DFT results

GaSnSe3 (P-31m) was studied in r2SCAN+D3(BJ), where its lowest optical phonon at the zone centre (negative if imaginary) equals 38.71 cm⁻¹. Rb2In2SiGe3O12 (P1) was studied in SevenNet-0 (machine-learned potential), where its shear modulus (Hill average) equals 41.72 GPa, its Young's modulus (Hill average) equals 107.9 GPa, its Poisson's ratio (Hill average) equals 0.293, its longitudinal speed of sound in a polycrystal equals 5.392 km/s, its transverse speed of sound in a polycrystal equals 2.919 km/s and its elastic Debye temperature equals 400.3 K. Within DFT-r2SCAN, Ba4Sn2SeS7 (P1) is found to have a mean electron effective mass of 0.53 m_e. Within vdW-DF2, L10 NiFe (P4/mmm) (+0.5% biaxial strain in the (110) plane) (remark: without LO-TO splitting) is found to have a highest zone-center phonon frequency of 253 cm-1.